First-principles data

Q: What does DFT-HSE06 give for Hf1 O3 Pb1 [P4mm, #99]?
A: The magnetization M is 0.0 μB per atom.